compound  symmetry  system  method  remark  result
yttrium chromite (YCrO3)  R-3c  -  GGA-PBE  -  volume 11.1 A^3/atom
Pb2MgSeTe2  P-3m1  -  GGA-PBE  without LO-TO splitting  ω_max(Γ) 198 cm^-1
strontium ruthenium tin oxide (Sr2RuSnO6)  C2/m  under uniaxial strain of +1% in the [100] direction  SevenNet-l3i5 (machine-learned potential)  -  elastic strain energy 0.616 meV per atom; σ_uniaxial (tensile > 0) 1.502 GPa
titanium tungsten iridium silicide (Ti4W3IrSi8)  Pm  -  PET-MAD-S 1.6 (machine-learned potential)  doubtful: it relaxed to a cell whose proportions differ from the given one's by over 8%  volume 14.2 A^3/atom
scandium indium yttrium nitride (Sc4In3YN8)  Pm  -  MACE-MPA-0 (machine-learned potential)  -  lowest optical phonon frequency at Γ (imaginary shown as negative) 86.04 cm^-1
PdCo2Ni  P21/m  +2% biaxial strain in the (100) plane  GGA-PBEsol  -  volume 11.9 A^3/atom
hafnium titanium vanadium oxide (HfTiV2O8)  P2  at a pressure of 4.5 GPa  MACE-MPA-0 (machine-learned potential)  -  volume 12.0 A^3/atom
As2B5P3  R3m  under uniaxial strain of +1.5% in the [0001] direction  HSE  -  calculated VBM–CBM gap 1.70 eV